{"formula": "an intermediate of the gas-phase ligand exchange GaH(CH3)2 + BH3 → GaH2(CH3) + BH2CH3", "case": "singlet, with both the old and the new bonds", "xc": "ωB97X-D3(BJ)", "r_Ga–C (bond cleaved in the reaction) [Å]": 2.26, "Mayer bond order (MBO) of the Ga–C bond cleaved during the reaction": 0.34, "r_B–H (bond cleaved in the reaction) [Å]": 1.32, "Mayer bond order (MBO) of the B–H bond cleaved during the reaction": 0.47, "Ga-H bond distance (bond that forms during the reaction) [Å]": 1.73, "Mayer bond order of the Ga–H bond formed in the reaction": 0.47}